Computed values

We ran HSE06 on oxygen interstitial embedded in the layer of an unsupported 2H-MoTe2 monolayer (remark: not checked against measurements) and found that its formation energy when neutral (from O2 gas) is -0.17 eV.
We ran HSE06 on a double N substitution at adjacent upper and lower S sites of an isolated 2H-MoS2 monolayer (remark: not checked against measurements) and found that its formation energy when neutral (from N2 gas and α-S) is 3.87 eV.